Computed values

Formula & Space group & Case & Functional & Remark & Result \\
\hline
cubic thallium tantalum telluride Tl3TaTe4(110) surface & I-43m & slab: large & DFT (r2SCAN) & - & adsorption energy E_ads of H at the r2SCAN level 1.08 eV; DFT-r2SCAN CO adsorption energy -0.53 eV; r2SCAN adsorption energy of H relative to that of CO 1.60 eV \\
orthorhombic barium niobium oxide Ba4Nb14O23 & Cmmm & - & DFT (r2SCAN) & −1.04 eV on another face & adsorption energy E_ads of H at the r2SCAN level -0.76 eV \\
orthorhombic intermetallic Nd3Ag4Sn4(121) surface & Immm & - & DFT (r2SCAN) & - & adsorption energy E_ads of H at the r2SCAN level -0.24 eV; adsorption energy E_ads of Cl at the r2SCAN level -1.95 eV; r²SCAN adsorption energy difference ΔE_H* − ΔE_Cl* 1.71 eV \\
cubic perovskite BaFeO3(100) surface & - & slab: large & DFT (r2SCAN) & - & adsorption energy E_ads of H at the r2SCAN level -2.308 eV \\
AlCTa2 MAX phase(0001) surface & P6_3/mmc & - & DFT (r2SCAN) & - & adsorption energy E_ads of H at the r2SCAN level -1.322 eV \\
Cs3Mo15Te17 & P63/m & (10-10) surface & DFT (r2SCAN) & - & adsorption energy E_ads of H at the r2SCAN level 0.22 eV; adsorption energy E_ads of S at the r2SCAN level -0.08 eV; r²SCAN adsorption energy difference ΔE_H* − ΔE_S* 0.30 eV \\
monoclinic Co2PS3(001) surface & P2_1 & - & DFT (r2SCAN) & - & adsorption energy E_ads of H at the r2SCAN level -0.02 eV \\
triclinic molybdenum nickel phosphide Mo9Ni7P6(001) surface & P-1 & - & DFT (r2SCAN) & - & adsorption energy E_ads of H at the r2SCAN level -0.939 eV; DFT-r2SCAN CO adsorption energy -2.28 eV; r2SCAN adsorption energy of H relative to that of CO 1.34 eV \\
rocksalt HfN(100) surface & Fm-3m & - & DFT (r2SCAN) & - & adsorption energy E_ads of H at the r2SCAN level -0.70 eV; adsorption energy E_ads of Cl at the r2SCAN level -2.83 eV; r²SCAN adsorption energy difference ΔE_H* − ΔE_Cl* 2.13 eV \\
orthorhombic nickel titanium oxide NiTi2O5(110) surface & Cmcm & slab: large & DFT (r2SCAN) & - & adsorption energy E_ads of H at the r2SCAN level 0.33 eV \\
tetragonal intermetallic Zr4NbGa3(411) surface & I4/mcm & - & DFT (r2SCAN) & - & adsorption energy E_ads of H at the r2SCAN level -1.30 eV; DFT-r2SCAN CH3 adsorption energy -0.66 eV; r2SCAN adsorption energy of H relative to that of CH3 -0.63 eV \\
L12 InPt3(111) surface & - & - & DFT (r2SCAN) & - & adsorption energy E_ads of H at the r2SCAN level -0.66 eV; adsorption energy E_ads of O at the r2SCAN level 1.20 eV; r²SCAN adsorption energy difference ΔE_H* − ΔE_O* -1.87 eV \\
monoclinic intermetallic MgPdAu4(100) surface & C2/m & slab: large & DFT (r2SCAN) & - & adsorption energy E_ads of H at the r2SCAN level -0.079 eV; DFT-r2SCAN CO adsorption energy -1.05 eV; r2SCAN adsorption energy of H relative to that of CO 0.97 eV \\
hexagonal tantalum manganese silicide Ta2Mn3Si(11-20) surface & P6_3/mmc & - & DFT (r2SCAN) & - & adsorption energy E_ads of H at the r2SCAN level -0.88 eV; adsorption energy E_ads of Cl at the r2SCAN level -2.38 eV; r²SCAN adsorption energy difference ΔE_H* − ΔE_Cl* 1.49 eV \\
cubic copper nickel oxide CuNi2O4(100) surface & Fd-3m & - & DFT (r2SCAN) & - & adsorption energy E_ads of H at the r2SCAN level -1.36 eV; adsorption energy E_ads of S at the r2SCAN level 0.28 eV; r²SCAN adsorption energy difference ΔE_H* − ΔE_S* -1.64 eV \\
Hf2AuAl3 & R-3m & (10-11) surface & DFT (r2SCAN) & - & adsorption energy E_ads of H at the r2SCAN level -0.77 eV \\